AgTeOF₃ [P4₂/n] by r²SCAN => bulk over shear modulus 3.23, longitudinal sound speed 3.16 km/s, transverse sound speed 1.48 km/s, mean sound speed 1.67 km/s, Debye temperature 202 K, minimum lattice thermal conductivity 0.57 W/(m K)
MnNbTi₂ [P4/mmm] by r²SCAN => reflectance (450 nm) 60 %, reflectance (550 nm) 56 %, reflectance (633 nm) 57 %, reflectance (650 nm) 57 %